At the r2SCAN level, double perovskite Ba2InNbO6 shows a calculated minimum vertical gap between the valence and conduction bands of 4.09 eV.
According to r²SCAN+rVV10, the titanium sulfide Ti6S7 in Pmm2, #25 has a V/N of 15.5 Å³ per atom.